Co in Fm-3m, solute Ag on the (111) surface, unreconstructed, with the B step (close-packed, with a triangular microfacet), on the vicinal (332) surface with terraces 11.3 Å wide, one Ag per 7.3 Å of step, with Ag in place of a step-edge Co atom by GGA-PBEsol → vertical position with respect to the bulk-terminated step edge (positive upward) 0.27 Å, lateral offset from the unrelaxed step edge toward the lower terrace 0.19 Å, minimum Ag-Co distance 2.56 Å
Ru in P63/mmc, adsorbed atomic Si on the (0001) surface, unreconstructed, with the A step (close-packed, with a square microfacet), on the vicinal (01-19) surface with terraces 10.5 Å wide on average, between A and B steps in turn, one Si per 8.1 Å of step, with Si at the step, bonded to 2 Ru of the step's foot, 2 Ru of the step's edge and 1 Ru of the terrace by GGA-PBEsol → vertical position with respect to the bulk-terminated step edge (positive upward) -0.30 Å, lateral offset from the unrelaxed step edge toward the lower terrace 2.07 Å, minimum Si-Ru distance 2.40 Å
copper (Cu) in Fm-3m, cubic, foreign Pt atom on the (111) crystal face, vicinal (332) face without reconstruction, 11.7 Å terraces separated by close-packed B ledges (triangular microfacets), one Pt solute per 7.6 Å of ledge, replacing an outermost-layer Cu atom at the foot of the ledge by GGA-PBEsol → vertical position with respect to the bulk-terminated step edge (positive upward) -2.00 Å, lateral offset from the unrelaxed step edge toward the lower terrace 0.81 Å, minimum Pt-Cu distance 2.51 Å
molybdenum (Mo) in Im-3m, cubic, foreign Ga atom on the (110) crystal face, unreconstructed vicinal (5 4 -1) surface, steps along [1-11], terrace width 11.5 Å, one Ga per 8.1 Å of step length, Ga substituting for a surface-layer Mo atom at the foot of the step by GGA-PBEsol → vertical position with respect to the bulk-terminated step edge (positive upward) -2.01 Å, lateral offset from the unrelaxed step edge toward the lower terrace 1.46 Å, minimum Ga-Mo distance 2.69 Å